Formula & System & Theory & Remark & Log10 of the net rate per site in s⁻¹, ignoring competing reactions (250 °C) & Log10 of the net rate per site in s⁻¹, ignoring competing reactions (400 °C) & Log10 of the net rate per site in s⁻¹, ignoring competing reactions (550 °C) \\
\hline
amorphous SiO$_2$ with 4.1 OH/nm² & reaction O-H* + MoCl5 → O-MoCl4* + HCl at a full inhibitor layer of trimethoxy(propyl)silane (bound by Si(nPr)(OMe)3 + H* → SiC5H13O2* + CH4O; 2.8 per nm²), less one molecule per cell,, in-plane cell area 1.45 nm², pressure of the gas 10 Pa & transition-state theory on rev-vdW-DF2//r2SCAN+rVV10 & not checked against measurements; one patch of a glass that a learned potential made; the slab has a lower form; with estimated vibrations & -1.8 & -1.6 & -1.5 \\